DFT results

formula	symmetry	system	method	remark	result
ScRb2SbTe4	P2/m	-	r2SCAN meta-GGA	-	mean distance from Rb to its 6 nearest neighbours 3.654 Å
RaGa2Br6	R3	sheet, 2 layers	mTASK	doubtful	ionization potential 7.18 eV
GaIn3Se4	R3m	neutral selenium monovacancy (site 3 of 4), 32-atom supercell	HSE06+D3(BJ)	-	calculated widest gap near the Fermi level 0.811 eV; calculated gap between filled and empty levels 0.811 eV
Nb2W	I4/mmm	(001) surface, 9.7 Å film	DFT (PBEsol)	-	density of states within about 0.2 eV of the Fermi level 1.321 states/eV per atom
SiS2	-	(010) film, about 12 Å thick, with Te for the outermost S	HSE06 hybrid DFT	-	calculated band gap 2.65 eV
CrFrSe2	R-3m	-	OFR2	-	hole mass (harmonic mean over directions) 1.181 m_e; largest spin moment on one atom 3.125 μB
V3Ti	P4/nmm	-	SevenNet-l3i5 (machine-learned potential)	-	lowest optical phonon at the zone centre (negative if imaginary) 48.89 cm⁻¹
(101) InAu2Mg3 surface	P4/mmm	6.3-Å-thick slab	HSE03+SOC	-	calculated band gap 0.00 eV